Simulation summary

- orthorhombic K2SeS2 [Cmc21]: r²SCAN+rVV10 magnetic moment 0.00 μB per atom
- rhombohedral MgTi3Co4 [R-3m], (0001) surface plane: r²SCAN work function 3.77 eV
- cubic MgMo2O4 [Fd-3m], temperature: 300, mass of: Mg, mass: 40.1: Boltzmann equation in r²SCAN+U, with Mg's mass set to 40.1 (remark: without scattering by spins) lattice thermal conductivity along b at 300 K by the Boltzmann equation in r2SCAN+U, with one element's mass changed 31.47 W/(m K), lattice thermal conductivity along c at 300 K by the Boltzmann equation in r2SCAN+U, with one element's mass changed 31.47 W/(m K)
- tetragonal SrPd2Ga2 [P4/nmm]: r²SCAN with the coupling to phonons Sommerfeld coefficient γ in r2SCAN, with any correction for spin-orbit coupling 9.62 mJ/(mol K²)
- BaSn(PO4)2 [C2/m]: r²SCAN+rVV10 bulk modulus 70 GPa
- monoclinic NdS2 [P21/c]: r²SCAN with independent particles and HSE06's gap, where absorption reaches 1 per μm (remark: by direct transitions alone, 1.51 eV above the indirect gap) photon energy at which absorption reaches 1 per μm 2.55 eV
- cubic Zn3BeTe4 [P-43m]: r²SCAN+rVV10 lattice thermal conductivity in its best direction at 300 K by the Boltzmann equation in r2SCAN 16.45 W/(m K)
- scheelite CaWO4: r²SCAN+rVV10 formation energy -2.92 eV per atom; vs experiment: formation enthalpy = -1645.2 kJ/mol (single crystal, 298 K)
- ErCu3S3 [R-3]: r²SCAN shear modulus 40 GPa, Young's modulus 103 GPa
- Cu2CdSiTe2Se2 [C2], temperature: 300, mass of: Cd, mass: 200.6: Boltzmann equation in r²SCAN+rVV10, with Cd's mass set to 200.6 mean lattice thermal conductivity at 300 K by the Boltzmann equation in r2SCAN, with one element's mass changed 2.90 W/(m K), lattice thermal conductivity in its best direction at 300 K by the Boltzmann equation in r2SCAN, with one element's mass changed 3.17 W/(m K), lattice thermal conductivity in its worst direction at 300 K by the Boltzmann equation in r2SCAN, with one element's mass changed 2.41 W/(m K), ratio of the best direction's lattice thermal conductivity to the worst's at 300 K by the Boltzmann equation in r2SCAN, with one element's mass changed 1.31, mean lattice thermal conductivity with one isotope of each element at 300 K by the Boltzmann equation in r2SCAN, with one element's mass changed 2.93 W/(m K), mean width of the phonons, as a share of their frequency, at 300 K by the Boltzmann equation in r2SCAN, with one element's mass changed 2.52 %
- trigonal In2Se [P-3m1]: r²SCAN+rVV10 formation energy -0.39 eV per atom
- CuAsTe [Pnma]: rev-vdW-DF2 volume 25.0 Å³ per atom